Calculated properties

Sb2FeGaO6 (R3) was studied in DFT (r2SCAN) (remark: doubtful: it includes the strain energy of another functional's geometry), where its E<sub>f</sub> equals -1.57 eV per atom. NiTiCl<sub>6</sub> (R3) ((0001)-plane biaxial strain: +1.5%) was studied in rev-vdW-DF2, where its total magnetic moment per atom equals 0.25 μB per atom.